DFT results

| formula | space group | system | theory | remark | result |
|---|---|---|---|---|---|
| Bi4SeS2 | C2/m | - | r²SCAN+D3(BJ) | doubtful: it includes the strain energy of another functional's geometry | mixing enthalpy with respect to R-3m Bi4Se3 and R-3m Bi4S3 11.24 meV per atom |
| Sc3O | R-3c | lutetium substitutional on scandium, 1 out of 24 | r²SCAN | - | substitution energy 0.2 eV |
| FeSbSe | P21/c | (010) surface, 12.1 Å film | r²SCAN | - | specific surface energy 1.0 J/m2 |
| Mg3Zn3S4Se2 | P3m1 | - | r²SCAN+rVV10 | - | computed widest DOS gap near the Fermi level EF 2.573 eV; computed HOMO-LUMO gap 2.573 eV |